First-principles data

* K2TiGeSe4 [Fddd]: r²SCAN+rVV10 net moment 0.00 μB/atom